glassy La19.4Ti12.1Si5.1O63.4 / r2SCAN+rVV10 (remark: a learned potential made the glass) / density: 5.152 g/cm³ / Young's modulus: 82.606 GPa / mean coordination of the cations: 6.193 / mean bond length: 2.266 Å / formation energy: -3.556 eV/atom
glassy Ti20.1Al15.8O64 / r2SCAN+rVV10 (remark: a learned potential made the glass) / density: 3.62 g/cm³
glassy germanium-arsenic-selenium-sulfur (5 at.% Ge, 49 at.% As, 36.8 at.% Se and 9.2 at.% S) / a learned potential / density: 4.080 g/cm³ / number density: 33.955 atoms/nm³ / mean coordination: 2.601
amorphous La oxynitride with 13% N / r2SCAN+rVV10 (remark: a learned potential made the glass) / density: 6.15 g/cm³